Crystal; Symmetry; System; Theory; Remark; Result
gas-phase dissociative electron attachment e⁻ + LaCp2 → LaCp + Cp⁻; -; -; PBE0-D3(BJ)//ωB97X-D3(BJ); "not checked against measurements; a ground state's spin is unsure"; thermochemical threshold at 0 K 2.45 eV
the aqueous equilibrium [Ni(H2O)6]²⁺ + C2H8N2 ⇌ [Ni(C2H8N2)(H2O)4]²⁺ + 2 H2O; -; ligand, in any protonation state: ethylenediamine; ωB97M-V/C-PCM//B3LYP-D4 with no outer waters; the same calculation in ωB97M-V/SMD missed its lab check; base-10 logarithm of the binding constant K at 25 °C 16.5
gas-phase ion-pair formation e⁻ + ScCl2(NEtMe) → ScCl2⁻ + NEtMe⁺ (rearranged) + e⁻; -; -; PBE0-D3(BJ)//ωB97X-D3(BJ); not checked against measurements; thermochemical threshold at 0 K 7.62 eV
p(2×2) asymmetric-dimer structure of clean Si0.5Ge0.5(100); -; SiCl4 adsorbed, 1.22 nm² cell, gas at 10 Pa; transition-state theory on rev-vdW-DF2//r2SCAN+rVV10; "not checked against measurements; one random arrangement of the alloy"; log10 of the equilibrium fractional coverage by the intact molecule at 250 °C, ignoring reactions -8.3
the reaction cyclo[CCCH2CH2CHCHCHCH2]* + O* → cyclo[CCCH2CH2CCHCHCH2]* + OH* on Rh(211); -; -; RPBE//rev-vdW-DF2; -; ΔE‡ from the separately adsorbed reactants 2.08 eV
reaction H2O* + O* → 2 OH* on Al-terminated γ-TiAl(110); -; -; harmonic transition-state theory on optB88-vdW//rev-vdW-DF2; the same calculation in rev-vdW-DF2 missed its lab check on barriers; "base-10 logarithm of the per-site forward rate constant in s⁻¹ at 200 °C and unit coverages 11.1; base-10 logarithm of the per-site forward rate constant in s⁻¹ at 300 °C and unit coverages 11.2; base-10 logarithm of the per-site forward rate constant in s⁻¹ at 400 °C and unit coverages 11.4; base-10 logarithm of the per-site reverse rate constant in s⁻¹ at 300 °C and unit coverages 13.1"
F2 adsorbate on non-crystalline SiO2 with an areal density of 4.1 Si-CH3 groups per nm²; -; coverage 0.69 per nm², intact; HSE06-D3//r2SCAN+rVV10; "not checked against measurements; one small patch, and a learned potential made the glass; at best metastable, as a reacted form is lower in r2SCAN+rVV10"; adsorbate binding energy Eb (more negative = stronger binding) -0.10 eV
wurtzite Al0.83Sc0.17N with In on 16.7% of the cation sites; -; stress-free, one quasi-random Al32Sc8In8N48 cell, lowest unconstrained path found for polarization reversal in 48 formula units; HSE06 on r2SCAN+rVV10 geometries; not checked against measurements; switching barrier Eb 79.6 meV per formula unit
freestanding (011)-oriented monoclinic Hf0.5Zr0.5O2 (P21/c) thin film with a thickness of 8 cation layers; -; Hf and Zr in alternate planes, 2×1 cell, bare; r2SCAN+rVV10; not checked against measurements; "average Bader charge per cation in cation layer 1 from each surface, both sides averaged 2.59 e; average Bader charge per cation in cation layer 2 from each surface, both sides averaged 2.65 e; average Bader charge per cation in cation layer 3 from each surface, both sides averaged 2.66 e; average Bader charge per cation in cation layer 4 from each surface, both sides averaged 2.66 e"
amorphous In-Ga-Zn oxide (In:Ga:Zn = 2:2:1); -; In atom (bonded to 6 O at 2.07 to 2.31 Å), defect-free, quenched sample 5; LAK on r2SCAN geometries; "such values missed their lab check, which had only other elements; a learned potential made the glass"; ¹¹⁵In NQCC (C_Q) -198 MHz
Nd-substituted m-phase HfO2 (P21/c) with a Nd cation fraction of 6.25% and a compensating O-vacancy fraction of 1.56%; -; stress-free, one quasi-random Hf30Nd2O63 cell; r2SCAN+rVV10; -; "orientationally averaged static dielectric constant, clamped cell 17.7; lowest principal static dielectric constant at constant strain 14.8; intermediate principal component of the static permittivity tensor (clamped) 18.5; greatest principal value of the static relative permittivity tensor at zero strain change 19.9"
bixbyite In2O3; Ia-3; vacancy of In, charge -2, spin 1/2, on the In site with 6 O at a mean 2.19 Å, about C1 symmetry, nucleus: O with 3 In at 2.09 to 2.15 Å, 3.04 Å from the atom with the most spin; r2SCAN on HSE06 geometries; "this charge is never the stable one; in a test radical the isotropic part was over 25% off the all-electron value"; "¹⁷O A_iso -19.4 MHz; electron–nuclear dipolar coupling constant T for ¹⁷O (A∥ = A_iso + 2T) -16.4 MHz"
gas-phase reaction Ru3(CO)12 → Ru3(CO)11 + CO; -; -; a collision-limit estimate on r2SCAN-D4//PBE0-D3(BJ) with Lindemann falloff; not checked against measurements; upper-limit log10 k (k in s⁻¹) at 300 °C with 100 Pa of N2 as bath gas 4.1
SiH2I2 adsorbed at the hydroxylated (001) surface of anatase TiO2, with a terminal OH density of 4.7 nm⁻²; -; coverage 0.78 per nm², intact; rev-vdW-DF2//r2SCAN+rVV10; "not checked against measurements; the real surface's reconstruction is left out; at best metastable, as a reacted form is lower in r2SCAN+rVV10"; adsorbate binding energy Eb (more negative = stronger binding) -0.49 eV
amorphous WO3 with 4.1 OH/nm² (model of the native oxide on W); -; "reaction [C2H3O2]* + Hf(NMe2)4 → NMe2* + [C2H3O2]Hf(NMe2)3 (Hf(NMe2)4 = tetrakis(dimethylamido)hafnium) at a full inhibitor layer of acetic acid (bound by AcOH + OH* → C2H3O2* + H2O; 3.4 per nm²), less one molecule per cell,, 1.46 nm² cell"; optB88-vdW//r2SCAN+rVV10; "not checked against measurements; from a constrained structure, not a true saddle; may be too low, as electrons probably enter the slab's coarsely sampled conduction band; one patch of a glass that a learned potential made"; "ETS relative to the separated reactants -0.08 eV; activation energy from the adsorbed state 1.62 eV"
gas-phase reaction SnH3(iPr) → SnH4 + propene; -; -; r2SCAN-D4//PBE0-D3(BJ); not checked against measurements; one-step activation enthalpy at 298 K 323.4 kJ/mol